Within DFT-r2SCAN, C_S in tetragonal Cu3AsS4 [I-42m, tetragonal] (1 out of 16) is found to have a substitution energy of 3.5 eV.
Within SOGGA, Hg_Ga in tetragonal CaZn3Ga [I4mm, tetragonal] (1 out of 5) (remark: doubtful: it includes the strain energy of another functional's geometry) is found to have a substitution energy of 0.3 eV.
As substituting for Ge in Ta6AlGe [Pm-3] (1 in 4) was studied in DFT-PBEsol, where its substitution energy equals -0.1 eV.
Within SOGGA, In_Au (next to 10 Au and 2 Sn) in rhombohedral Au5Sn [R32, rhombohedral] (1 out of 20) (remark: doubtful: it includes the strain energy of another functional's geometry) is found to have a substitution energy of -0.4 eV.
Within PET-OMat-S (machine-learned potential), Ir_Hf in hexagonal hafnium diboride (1 out of 8) is found to have a substitution energy of 4.5 eV.
Pb_Al (site 2 of 2) in tetragonal zinc aluminum telluride (ZnAl2Te4) [I-4, tetragonal] (1 out of 10) was studied in DFT-r2SCAN, where its substitution energy equals 1.5 eV.
As substituting for Pb in PtPb2 [I4/mcm] (1 in 16) was studied in DFT-r2SCAN, where its substitution energy equals 0.4 eV.
Within PET-MAD-S 1.6 (machine-learned potential), Au_Ag (site 2 of 2) in hexagonal MgAg6Bi [P-6m2, hexagonal] (1 out of 18) is found to have a substitution energy of -0.3 eV.
Sn_Ga (4-fold site) in orthorhombic KGa3 [F222, orthorhombic] (1 out of 18) was studied in DFT-r2SCAN, where its substitution energy equals 0.7 eV.
Within DFT-PBEsol, Cd_Al in γ-titanium aluminide [P4/mmm, tetragonal] (1 out of 16) (remark: doubtful) is found to have a substitution energy of 0.9 eV.
Pb_Al (8-fold site) in rhombohedral HfNi4Al3 [R-3m, rhombohedral] (1 out of 12) was studied in SOGGA, where its substitution energy equals 2.4 eV.
Within DFT-PBEsol, Ti substituting for Sc in YScAl2N4 [P2/m] (1 in 4) is found to have a substitution energy of 0.7 eV.
Si_Sn in rhombohedral SnGe3 [R-3m, rhombohedral] (1 out of 8) was studied in DFT-HSE06 (remark: doubtful: it includes the strain energy of another functional's geometry), where its substitution energy equals 0.0 eV.
P_O in tetragonal BaLu2O4 [I4_1/amd, tetragonal] (1 out of 16) was studied in DFT-HSE06, where its substitution energy equals 6.1 eV.
Within DFT-r2SCAN, Zr_Ru in ruthenium (Ru) (1 out of 36) is found to have a substitution energy of -0.2 eV.
Within DFT-HSE06, W_Cu in hexagonal Cu3Sn [P6_3/mmc, hexagonal] (1 out of 18) (remark: doubtful) is found to have a substitution energy of 2.6 eV.
Sc substituting for Al (site 2 of 2) in D022 NbAl3 [I4/mmm] (1 in 27) was studied in PET-OMAD-S (machine-learned potential), where its substitution energy equals 0.9 eV.
Within DFT-HSE06, Cu substituting for Ta (site 2 of 2) in TaSe3 [P21/m] (1 in 8) (remark: doubtful: it includes the strain energy of another functional's geometry) is found to have a substitution energy of 3.9 eV.
Sb_Sc in trigonal discandium carbide (Sc2C) [P-3m1, trigonal] (1 out of 18) was studied in DFT-HSE06, where its substitution energy equals 1.9 eV.
Within DFT-PBEsol, Co_Si (site 1 of 3) in open-framework silicon (Si24) (1 out of 60) is found to have a substitution energy of 1.9 eV.
Within rev-vdW-DF2, Sb substituting for Se (site 1 of 3) in a sheet of Hf2SSe3 (1 in 18) (remark: doubtful: it includes the strain energy of another functional's geometry) is found to have a substitution energy of 2.7 eV.
Au substituting for Pd (10-fold site) in Ti3Co2Pd2As4 [Pm] (1 in 6) was studied in DFT-HSE06, where its substitution energy equals 1.3 eV.
Mo_Zn in kesterite-type copper zinc germanium sulfide (1 out of 4) was studied in DFT-HSE06 (remark: doubtful: it includes the strain energy of another functional's geometry), where its substitution energy equals 2.7 eV.
Sn_Ge (next to 1 Al and 3 Ge) in trigonal AlGeP [P3m1, trigonal] (1 out of 8) was studied in DFT-PBEsol, where its substitution energy equals 0.5 eV.